compound & symmetry & system & functional & remark & γ$_{surf}$ [J/m^2] \\
\hline
moncheite (PtTe$_{2}$) & - & (10-10) facet, 10.5 Å film & SevenNet-l3i5 (machine-learned potential) & - & 0.38 \\
trigonal SiWN$_{2}$ & P3m1 & (11-20) facet, 4.3 Å film & MACE-MPA-0 (machine-learned potential) & - & 1.94 \\
fluorite-type ScH$_{2}$ & Fm-3m & (110) facet, 5.0 Å film & LDA & doubtful: it includes the strain energy of another functional's geometry & 1.57 \\
tetragonal CoNiCu & I4mm & (110) facet, 5.3 Å film & EAM (force field) & - & 1.81 \\
tetragonal NiIrGe & P4/nmm & (001) facet, 12.2 Å film & PET-OMat-S (machine-learned potential) & - & 1.55 \\
orthorhombic ordered AlP$_{0.8}$As$_{0.2}$ & Imm2 & (100) facet, 5.8 Å film & GGA-PBEsol & - & 1.01 \\
tetragonal CaNi$_{2}$Ge$_{2}$ & I4/mmm & (100) facet, 8.1 Å film & PET-OMat-S (machine-learned potential) & - & 1.07 \\
rutile GeO$_{2}$ & - & (100) facet, 4.4 Å film & PET-MAD-S 1.6 (machine-learned potential) & - & 1.10 \\
rock-salt PbTe & Fm-3m & (001) facet, 9.8 Å film & r²SCAN & doubtful: it includes the strain energy of another functional's geometry & 0.26 \\
CsTaTe3 & P63/mmc & (10-10) surface, 20.7 Å film & GGA-PBEsol & - & 0.11 \\
SnSi2CGe2 & P3m1 & (11-20) surface, 3.8 Å film & PBEsol+D3(BJ) & doubtful: it includes the strain energy of another functional's geometry & 1.15 \\
ferroelectric LiNbO$_{3}$ & - & (11-20) facet, 7.8 Å film & r²SCAN & - & 1.30 \\